HISS predicts that the Au_In defect in c-indium oxide (at the In site with 6 O neighbors (average distance 2.18 Å), spin moment 1 μB in the +1 charge state and 0 μB in the 0 charge state, with the 0 charge state in a metastable structure) (remark: one charge is never the lowest (negative U); this method missed its lab check) has a (+/0) level relative to the valence band maximum of 1.86 eV and a (+/0) level's depth below the conduction band minimum of 1.68 eV. RPBE on r2SCAN geometries predicts that vanadium diffusion via vacancies in titanium disilicide (space group Cmcm, No. 63) (Ti-site substitution plus Ti vacancy, a < c < b cell convention) (remark: not checked against measurements; an upper bound; activation energies built on it missed their lab check) has an activation energy for migration in the [001] direction of 4.53 eV, an upper bound on Em for in-plane migration in (010) of 5.11 eV, an upper bound on the migration barrier for three-dimensional diffusion of 6.07 eV and a highest transition-state energy among the impurity hops, referenced to the ground-state impurity–vacancy complex of 4.36 eV.